α-YSF(1 0 0) surface, 20.5 Å thin film | SG4 | electron affinity (EA) 4.00 eV
MoPd3 (I4/mmm), (100) surface, 5.7 Å film | DFT-LDA | DOS near E_F (about ±0.2 eV) 1.275 states/eV per atom
Ca2Al2O5 (No. 46), Ge on the Al site (GeAl) (4-fold site), 1 out of 8 | r²SCAN+D3(BJ)-ATM | substitution energy E_sub 5.39 eV
Ti4N3 (No. 65), Sn on the Ti site (SnTi) (5-fold site), 1 out of 16 | PET-OMAD-S (machine-learned potential) | substitution energy E_sub 5.65 eV